First-principles data

- Tl2BiInCl6 in R3: r2SCAN+rVV10 mean atomic volume 31 Å³ per atom
- SrTiAsO in P63mc, #186: r²SCAN mean atomic volume 22 Å³ per atom
- WH2Br6 in C2/c, #15: r2SCAN+U+rVV10 mean atomic volume 26 Å³ per atom
- Ba8P3N in C222, #21: r2SCAN+rVV10 mean atomic volume 43 Å³ per atom
- Sc5Ga4Al in P4/mmm, #123: r²SCAN mean atomic volume 19 Å³ per atom
- BaP2S6 in C2/c, #15: r2SCAN+rVV10 mean atomic volume 26 Å³ per atom
- La3Zn2Si2 in C2/m: r²SCAN mean atomic volume 24 Å³ per atom
- SrMoCoP2 in I-4m2, #119: r²SCAN mean atomic volume 18 Å³ per atom
- BaGa2I8 in C2/m, #12: r2SCAN+rVV10 mean atomic volume 44 Å³ per atom
- FeCoPt2 in P4/mmm: r²SCAN mean atomic volume 14 Å³ per atom
- MgCrB4 in I-4m2, #119: r²SCAN mean atomic volume 8 Å³ per atom
- PrCrB4 in Pbam, #55: r²SCAN mean atomic volume 11 Å³ per atom
- AmP3O9 in C2221, #20: r²SCAN mean atomic volume 13 Å³ per atom
- Th2Se3 in Pnma, #62: r2SCAN+rVV10 mean atomic volume 26 Å³ per atom
- La3CoBi in Pm, #6: r2SCAN+rVV10 mean atomic volume 30 Å³ per atom
- NiScS2 in P3m1, #156: r²SCAN mean atomic volume 17 Å³ per atom
- Cs2LiMnBr5 in Cmc21, #36: r2SCAN+U+rVV10 mean atomic volume 34 Å³ per atom
- Ca3Ag2Al4 in C2/m: r²SCAN mean atomic volume 23 Å³ per atom
- MoRu3P2 in Pmc21, #26: r²SCAN mean atomic volume 13 Å³ per atom
- Ce4O4I3Cl in P4mm: r2SCAN+rVV10 mean atomic volume 24 Å³ per atom
- Na3CoO4 in Fmm2, #42: r2SCAN+U mean atomic volume 13 Å³ per atom
- BaGa2GeSe6 in C2/c, #15: r2SCAN+rVV10 mean atomic volume 30 Å³ per atom
- Zr3TiAs4 in P3m1: r²SCAN mean atomic volume 20 Å³ per atom
- Ta8Ru in I4/mmm: r²SCAN mean atomic volume 17 Å³ per atom